With PBEsol, we obtain for a slab model of the (001) surface of Sn₂Lu (~8 Å thick, outermost Lu replaced by Dy) a density of states N(E) averaged over approximately EF ± 0.2 eV of 1.610 states/eV per atom, a spin polarisation of the electronic states near the Fermi level of -69.37 % and a max. atomic spin moment ms of 4.573 μB.

Calculations on the (10-10) surface of MnCoGe [P63/mmc] (10.4 Å film) with PBEsol yield a density of states N(E) averaged over approximately EF ± 0.2 eV of 0.875 states/eV per atom, a spin polarisation of the electronic states near the Fermi level of -16.10 % and a max. atomic spin moment ms of 2.678 μB.

Calculations on a (001)-oriented surface of Al₂Pd₈Hf [Immm] (18.2 Å thick layer) with SOGGA yield a density of states N(E) averaged over approximately EF ± 0.2 eV of 0.329 states/eV per atom.

With PBEsol, we obtain for a (100)-oriented surface of ScGeTe [P4/nmm] (13.4 Å thick layer) a density of states N(E) averaged over approximately EF ± 0.2 eV of 0.547 states/eV per atom.